DFT results

Task: estimate the r2SCAN result for Y3Zr2PbSn2 (space group Cmcm, No. 63).
Answer: formation enthalpy -0.71 eV atom⁻¹